With r2SCAN+rVV10, we obtain for LaKTeSe in R3m, no. 160 an EFG Vzz (K) of -0.69 ×10²¹ V/m², an asymmetry parameter of the electric field gradient at K of 0.00, a magnitude of CQ(K) of 1.01 MHz, a highest pure quadrupole resonance frequency of potassium of 0.507 MHz, an EFG Vzz (La) of 3.31 ×10²¹ V/m² and an asymmetry parameter of the electric field gradient at La of 0.00.